K₂HgPdF₆ in Fm3̄m, cubic by hybrid DFT (HSE06) → formation enthalpy -2.02 eV per atom
Y₃CuSiS₇ in P6₃, hexagonal by r²SCANh → formation enthalpy -1.81 eV per atom
Cs2Li3CrO4 in Ibam by DFT (r2SCAN) → formation enthalpy -1.75 eV per atom
Na₅Cu₃Au₂O₁₀ in P1̄, triclinic by r²SCAN+rVV10 → formation enthalpy -1.07 eV per atom
Cu₄FeS₅ in P2, monoclinic by DFT-PBE → formation enthalpy -0.27 eV per atom
NaLi₂AlF₆ in I4₁/acd, tetragonal by DFT (r2SCAN) → formation enthalpy -3.44 eV per atom
HeCo₂F₆ in C2, monoclinic by r²SCAN+U → formation enthalpy -1.87 eV per atom
C₂H₇N in P2₁/c, monoclinic by r²SCAN+rVV10 → formation enthalpy -0.21 eV per atom
MgBe₂As₂ in P3̄m1, trigonal by r²SCAN+rVV10 → formation enthalpy -0.45 eV per atom
Rh2BiSb in P21/m by DFT (r2SCAN) → formation enthalpy -0.35 eV per atom
HfCo₃B in Pm3̄m, cubic by DFT (r2SCAN) → formation enthalpy -0.30 eV per atom
LiLa₂Rh₂ in P4/mbm, tetragonal by r²SCAN+rVV10 → formation enthalpy -0.51 eV per atom